First-principles data

compound, symmetry, system, method, remark, result
SnPt2S4Se2, P3m1, "neutral S vacancy (site 2 of 4), 36-atom cell, from the pure elements", r²SCAN+rVV10, doubtful: it includes the strain energy of another functional's geometry, formation energy E_f 2.16 eV
Ta2W3S10, Cm, -, DFT (r2SCAN), -, N(E) within ~0.4 eV of E_F 0.302 states/eV per atom
nickel(II) tungstate (010), P2/c, 5.6 Å thick film, r²SCAN+rVV10, not the ground state; doubtful: it includes the strain energy of another functional's geometry, E_surf 1.23 J/m^2
ordered Mg₂In₂.₅Ga₀.₅, P1̄, "In_{Mg}⁰ (next to 1 Ga, 8 In and 3 Mg), 30-site supercell", rev-vdW-DF2, -, N(E) within ~0.4 eV of E_F 0.393 states/eV per atom
Ni₂SrSi, Pmmn, "Va_{Ni}⁰, 32-site supercell", DFT (r2SCAN), -, N(E) within ~0.4 eV of E_F 0.460 states/eV per atom
GaIn₅P₆, Cm, "Va_{P}⁰ (site 4 of 6), 36-site supercell", DFT (r2SCAN), -, average outward movement of the atoms coordinating the defect site -0.107 Å; maximum change in position of a host atom 0.699 Å
Pt4Cu3, I4/mmm, "(100) surface, 5.4 Å film", DFT (r2SCAN), -, avg. NN distance r_NN 2.556 Å; separation of the film's two opposite outermost atomic planes 7.049 Å; smallest interatomic separation 2.456 Å
GaRh₅S₈, F222, "Hᵢ⁰, 28-site supercell", DFT (r2SCAN), -, maximum change in position of a host atom 0.188 Å
Al₂PtIr₂MnHf₂, P4̄m2, -, DFT (r2SCAN), -, N(E) within ~0.4 eV of E_F 0.299 states/eV per atom
Cd₄Mg₄S₄TeSe₃, I4/mmm, -, r²SCAN+D3(BJ), -, cell volume per atom 20.9 Å^3/atom
Zn₃Hf₂ (001), Cmcm, 6.3 Å thick film, DFT-PBEsol, -, E_surf 1.85 J/m^2
Sn₆Fe₄Y, I4̄2m, -, hybrid DFT (HSE06), -, N(E) within ~0.4 eV of E_F 0.341 states/eV per atom; electron spin polarization in an energy window around E_F 10.07 %; maximum site-projected spin moment 2.797 μB
PtSr₂I, -, "slab cut parallel to the (010) plane, around 9 Å in thickness, indices relative to the ordered structure's axes", DFT-PBEsol, -, lattice parameter a 6.248 Å; unit cell dimension b 9.170 Å; avg. NN distance r_NN 3.012 Å; distance between the outermost atomic planes 6.971 Å
Pt₃Fe, P4/mmm, "Ni_{Pt} (site 2 of 2), on 1 of 24 sublattice sites", DFT (r2SCAN), doubtful, net μ_spin per cell 1.317 μB
CuSbSe (100), Pmn2₁, 9.6 Å thick film, vdW-DF-cx, -, workfunction 4.59 eV
manganese aluminum (110), Pm3̄m, 18.5 Å thick film, DFT (r2SCAN), -, workfunction 4.42 eV
ordered PbSe₀.₂₅Te₀.₇₅, C2/m, "Va_{Se}⁰, 48-site supercell", hybrid DFT (HSE06), -, theoretical largest E_g near the Fermi energy 0.922 eV; theoretical occupied-unoccupied gap 0.922 eV
NaFeS2O8, C2/m, -, hybrid DFT (HSE06), not the ground state, theoretical largest E_g near the Fermi energy 3.304 eV; theoretical occupied-unoccupied gap 3.304 eV; maximum site-projected spin moment 4.215 μB
rock-salt silver monofluoride (001), -, 4.9 Å thick film, DFT (r2SCAN), -, EA 5.33 eV
Ta₂CaBaO₆, P4/mmm, -, hybrid DFT (HSE06), -, N(E) within ~0.4 eV of E_F 0.212 states/eV per atom
SnPb₃O, Pm3̄m, -, DFT (LDA), -, bulk modulus 67 GPa
ZnCaPH, R3̄m, -, DFT-PBEsol, -, low-frequency dielectric constant 14.7
Ti2TeSe6, C2/m, "sheet, 3 layers", DFT (LDA), -, ionization potential 5.57 eV
B8 magnesium telluride, -, "Ge_{Te}, with 2.78% germanium", EV93, -, net μ_spin per cell 2.009 μB; maximum site-projected spin moment 0.483 μB
A15 SnTa₃, -, "Y_{Ta}, on 1 of 24 sublattice sites", HSEsol, -, N(E) within ~0.4 eV of E_F 0.718 states/eV per atom
Sn₃AgRh₄Sr₂, P4̄m2, "Arᵢ⁰, 30-site supercell", TASK, -, N(E) within ~0.4 eV of E_F 0.412 states/eV per atom
SnMg₃SSe₃, Cm, -, MN15, -, median energy of optical transitions 6.740 eV
Zn₃Mg₂Se₂Te₃ (112̄0), R3m, 6.4 Å thick film, DFT (r2SCAN), -, EA 3.31 eV
NaMoF6, Fm-3m, "(001) surface, 12.5 Å film", optB88-vdW, -, workfunction 5.49 eV
PdZrSi, Pnma, "Va_{Zr}⁰, 24-atom simulation cell, with respect to the elemental phases", r²SCAN+SOC, -, formation energy E_f 4.33 eV
FeMnSi (101̄0), P6̄2m, 21.8 Å thick film, hybrid DFT (HSE06), -, net spin moment 1.80 Bohr magnetons per atom
chalcopyrite zinc germanium diarsenide, I4̄2d, "Ta_{Zn}, on 1 of 8 sublattice sites", hybrid DFT (HSE06), doubtful: it includes the strain energy of another functional's geometry, substitution energy 2.65 eV